Computed values

Calculations on cubic zirconium vanadium carbide Zr3V3C [Fd-3m] with PBEsol+DMFT at 600 K with a fixed double counting yield a relative DMFT spectral weight of the magnetic ions at the poorer gap edge (taken as 0 for no gap or a gap set by a wide band) of 0.00 %.